Computed values

Task: estimate the RPBE result for a single Cu adatom on Pt(111) under 1.5% of biaxial tension (remark: not checked against measurements).
Answer: surface migration energy by the hopping mechanism, easiest direction 0.172 eV

Task: estimate the r2SCAN+rVV10 result for a lone Mo adatom on the Cr-alloyed Cu(100) surface, with Cr in 25% of top-layer sites (remark: not checked against measurements; functionals disagree on its spin; the added element's arrangement is assumed).
Answer: surface migration energy by the hopping mechanism, easiest direction 0.498 eV and adatom migration barrier for hopping in the second most favourable direction 0.665 eV

Q: What does r2SCAN+rVV10 give for a single W adatom on Mo(110) with Zr in a quarter of its top layer (remark: not checked against measurements; the added element's arrangement is assumed)?
A: The surface migration energy by the hopping mechanism, easiest direction is 2.188 eV.

Task: estimate the PBEsol result for a lone Cu adatom on the Pd-alloyed Al(111) surface, with Pd in 25% of top-layer sites (remark: not checked against measurements; a lower route may have been missed; a lower site may have been missed; the adatom is metastable, as it's lower once it enters or rearranges the surface; the adatom is partly embedded, or the surface buckles under it; probably depends on the cell's size; the added element's arrangement is assumed).
Answer: surface migration energy by the hopping mechanism, easiest direction 0.817 eV